First-principles data

crystal; symmetry; method; e-ph resistivity at 300 K (I ∥ ab) [micro-ohm cm]; phonon contribution to the c-axis resistivity at 300 K [micro-ohm cm]; EPC constant λ; electron mean free path at 300 K [nm]
AlAuTa2; I4/mmm; DFT (r2SCAN); 11.07; 27.88; 0.348; 9.561
Ni2GaSi; P4/mmm; DFT (r2SCAN); 10.36; 14.43; 0.365; 10.86
Rh2Sc3Mg3; P-62m; DFT (r2SCAN); 34.99; 39.82; 0.421; 5.887
AlTaTiC; P-6m2; DFT (PBEsol); 16.91; 32.25; 0.196; 10.56